the gas-phase dissociation HfF3Cl → HfF3 + Cl | PBE0-D3(BJ)//ωB97X-D3(BJ) (remark: not checked against measurements) | bond dissociation energy D_0: 5.23 eV
Cl atom loss from gaseous RuOCl4 to form RuOCl3 | r2SCAN-D4//ωB97X-D3(BJ) (remark: not checked against measurements) | bond dissociation energy D_0: 1.74 eV
removal of PF3 from gaseous Ru(CO)(PF3) to leave Ru(CO) | B2GP-PLYP-D3(BJ)//ωB97X-D3(BJ) (remark: not checked against measurements; a ground state's spin is unsure) | bond dissociation energy D_0: 2.00 eV
gas-phase dissociation BMe(NH3) → BMe + NH3 | ωB97M-V//ωB97X-D3(BJ) (remark: not checked against measurements) | bond dissociation energy D_0: 0.30 eV
Cl atom loss from gaseous NbF4Cl to form NbF4 | ωB97M-V//ωB97X-D3(BJ) (remark: not checked against measurements) | bond dissociation energy D_0: 3.53 eV
Ga + O2CH dissociation channel of the isolated Ga(O2CH) molecule | B2GP-PLYP-D3(BJ)//ωB97X-D3(BJ) (remark: not checked against measurements) | bond dissociation energy D_0: 4.95 eV
the gas-phase dissociation GaMe2(OSiH3) → GaMe2 + SiH3O | B2GP-PLYP-D3(BJ)//ωB97X-D3(BJ) (remark: not checked against measurements) | bond dissociation energy D_0: 5.02 eV
the gas-phase dissociation CFClI2 → CFI2 + Cl | CCSD(T)//ωB97X-D3(BJ) (remark: not checked against measurements) | bond dissociation energy D_0: 3.09 eV
the gas-phase dissociation MoCp(allyl)(CO) → MoCp(CO) + allyl | ωB97M-V//ωB97X-D3(BJ) (remark: not checked against measurements; a ground state's spin is unsure) | bond dissociation energy D_0: 3.42 eV
gas-phase dissociation SiH(OEt)3 → Si(OEt)3 + H | ωB97M-V//ωB97X-D3(BJ) (remark: not checked against measurements) | bond dissociation energy D_0: 4.18 eV
gas-phase dissociation SiH3(OSiMe3) → SiH2(OSiMe3) + H | ωB97M-V//ωB97X-D3(BJ) (remark: not checked against measurements) | bond dissociation energy D_0: 3.96 eV
gas-phase dissociation Si(OH)(OMe)3 → Si(OMe)3 + OH | ωB97M-V//ωB97X-D3(BJ) (remark: not checked against measurements) | bond dissociation energy D_0: 5.94 eV